{"compound": "BiSbSi2O7", "space_group": "C2, No. 5", "method": "PBEsol", "remark": "doubtful: the cell and its end members may not have kept one structure", "mixing energy relative to Bi2Si2O7 and Sb2Si2O7 in the C2/m structure [meV/atom]": -4.294}